Simulation summary

| formula | symmetry | method | colour CIELAB (L*) | colour CIELAB (a*) | colour CIELAB (b*) | colour CIELAB (C*) |
|---|---|---|---|---|---|---|
| Y-Ag compound Y₂Ag | Cmcm | DFT-r2SCAN | 77 | -2 | 0.00 | 2 |
| hafnium nickel aluminum germanide (Hf₃NiAl₃Ge₂) | P-62m | DFT-r2SCAN | 77 | 1 | 4 | 4 |
| Y-Mg-Ga compound Y₂MgGa₃ | Fmmm | DFT-r2SCAN | 78 | 0.00 | -1 | 1 |
| Y-Mg-Zn compound YMgZn₁₁ | C2/m | DFT-r2SCAN | 87 | -1 | -1 | 2 |
| La-Pd-Al compound LaPdAl₃ | I4mm | DFT-r2SCAN | 79 | 4 | 2 | 4 |
| Pd-Cu-In compound Pd₁₂Cu₃In | P4/mmm | DFT-r2SCAN | 85 | 1 | 3 | 3 |
| Y-Pd compound YPd | Pnma | DFT-r2SCAN | 76 | 1 | 6 | 6 |
| magnesium scandium sulfide (Mg₄ScS₅) | I4/mmm | DFT-r2SCAN | 42 | 0.00 | -8 | 8 |
| Sr-Mg-Cu compound SrMg₂Cu | Cmcm | DFT-r2SCAN | 84 | -5 | -8 | 9 |
| niobium nickel sulfide (Nb₂NiS₆) | C2/m | r²SCAN+rVV10 | 66 | 0.00 | 1 | 1 |
| rhodium zirconium telluride (RhZr₂Te₄) | C2/m | r²SCAN+rVV10 | 70 | 5 | 5 | 7 |
| Sn3Se4 | R-3m | r²SCAN+rVV10 | 72 | -3 | -5 | 6 |